DFT results

DFT (LDA) predicts that the point defect Pd_Pt in Zr3Pt2AuAl3 (space group P31m, no. 157) (1 in 6) (remark: doubtful: it includes the strain energy of another functional's geometry) has a ΔE_sub of 0.83 eV.
HSEsol predicts that the (0001) face of Co4Ni3 (space group P63/m, no. 176) (5.9 Å film) (remark: doubtful: it includes the strain energy of another functional's geometry) has a specific surface energy of 1.93 J/m².
DFT-r2SCAN predicts that the (10-11) face of In3Se2 (space group R-3m, no. 166) (7.0 Å film) has a workfunction of 4.62 eV.
DFT-PBEsol predicts that ThTlAuSeS2 (space group Cmcm, no. 63) has an atomic volume of 25.7 Å3/atom.